{"compound": "reaction CH2C* + O* → CHC* + OH* on the Mo(321) surface", "method": "r²SCAN+rVV10//rev-vdW-DF2", "remark": "the same calculation in rev-vdW-DF2 missed its lab check", "activation barrier from the separately adsorbed reactants [eV]": 1.36}
{"compound": "polar orthorhombic (space group No. 29) ZrO2 co-substituted with La (3.12% of cation sites) and Y (3.12% of cation sites) plus compensating O-site vacancies (1.56% of O sites)", "system": "fully relaxed, single Zr30LaYO63 SQS", "method": "r²SCAN+rVV10", "mean Bader charge of La [e]": 2.12, "mean Bader charge of Zr [e]": 2.69, "mean Bader charge of Y [e]": 2.25, "mean Bader charge of O [e]": -1.35}
{"compound": "Pca2_1 HfO2:Sc with 6.25% Sc on the cation sublattice and 1.56% compensating plus 1.56% uncompensated V_O on the O sublattice", "system": "fully relaxed, single Hf30Sc2O62 SQS", "method": "r²SCAN+rVV10", "mean Bader charge of Sc [e]": 2.11, "mean Bader charge of Hf [e]": 2.69, "mean Bader charge of O [e]": -1.37}
{"compound": "the gas-phase dissociative electron attachment e⁻ + MoH4 → MoH3⁻ + H", "method": "PBE0-D3(BJ)//ωB97X-D3(BJ)", "remark": "not checked against measurements", "thermochemical threshold energy at 0 K [eV]": 1.24}
{"compound": "O vacancy near the interface of the (001) face of monoclinic HfO2 on amorphous SiO2", "system": "6.0 Å into the amorphous SiO2 from interface 1, total charge 0, reaction: Si-Si + H2O → Si-OH + H-Si", "method": "r²SCAN + harmonic transition-state theory", "remark": "one path at one site in one model; may include a change elsewhere in the stack; only H's modes are counted; no tunnelling; not checked against measurements", "kinetic isotope effect on the forward rate, hydrogen over deuterium (at 125 °C)": 4.2, "kinetic isotope effect on the forward rate, hydrogen over deuterium (at 400 °C)": 2.5, "kinetic isotope effect on the reverse rate, hydrogen over deuterium (at 125 °C)": 2.2, "kinetic isotope effect on the reverse rate, hydrogen over deuterium (at 400 °C)": 1.7}
{"compound": "wurtzite ZnO doped with Mg (50% of all cation sites), with the dopants filling adjacent c-planes in sequence", "system": "no external stress, supercell composition Zn24Mg24O48, one polar domain", "method": "r²SCAN", "remark": "not checked against measurements", "elastic constant C11 [GPa]": 208, "elastic constant C12 [GPa]": 116, "elastic constant C13 [GPa]": 102, "elastic constant C33 [GPa]": 181, "elastic constant C44 [GPa]": 47}
{"compound": "bare TiN(100)", "system": "reaction CoCp(CO)2 → Co(CO)2* + C5H5* (CoCp(CO)2 = dicarbonyl(cyclopentadienyl)cobalt), 1.16 nm² cell", "method": "RPBE//r²SCAN+rVV10", "remark": "not checked against measurements", "reaction energy (from the separated reactants to the adsorbed products) [eV]": 1.16}
{"compound": "aqueous Si-O scission with HF2⁻ as the etching species (Si(OSiH3)2(OH)-OSiH3 cluster for SiO2)", "system": "3 added explicit waters, c(etchant) = 1 mol/L, along the associative path", "method": "LC-ωPBE-D3(BJ)/SMD//B3LYP-D4", "remark": "this method missed its lab check", "Gibbs energy barrier at 25 °C (largest rise from the reactants or any minimum reached first) [kJ/mol]": 55.1, "log10 of the Eyring rate per bond in s⁻¹ (25 °C, 1 mol/L of etchant)": 3.1}
{"compound": "amorphous Sc2O3", "system": "reaction Sc-O + H2O → Sc-OH + H-O of one molecule with one Sc-O bond, at one 2.11 Å bond picked for a low transition state and for a low product, with the attacked Sc bonded to 6 O, and the leaving O to 4 Sc at angles of 101°, 104° and 113° to the bond", "method": "r²SCAN+rVV10", "remark": "a learned potential made the glass; the attacked bond doesn't fully break", "zero-point correction to the transition-state energy (relative to the free gas and the empty glass) [eV]": 0.01}
{"compound": "Al(CH3CH(CH2)CH3)Cl2/IrAl(110) (Al/Ir-terminated)", "method": "detailed balance with unit sticking on rev-vdW-DF2", "remark": "this method missed its lab check on binding energies", "log10 of the desorption rate constant in s⁻¹ (200 °C)": -4.2, "log10 of the desorption rate constant in s⁻¹ (300 °C)": -0.3, "log10 of the desorption rate constant in s⁻¹ (400 °C)": 2.4}
{"compound": "amorphous SiO2 containing one OH for every six silicon atoms (simulated as Si36O75H6)", "system": "one HF molecule, at the minimum-energy site of one simulation cell, centre 2.51 Å from the closest atom of the guest-free glass, closest contact H···O = 1.81 Å", "method": "rev-vdW-DF2 on r²SCAN+rVV10 geometries", "remark": "not checked against measurements; the glass is a bond-switching model", "solution energy (from the free gas, negative if bound) [eV]": -0.48}
{"compound": "gaseous Nb(OEt)2⁺", "system": "triplet, cation of: diethoxoniobium", "method": "ωB97X-D3(BJ)", "Nb-O distance (center to ligand) [Å]": 1.811, "O-Nb-O angle [degrees]": 127}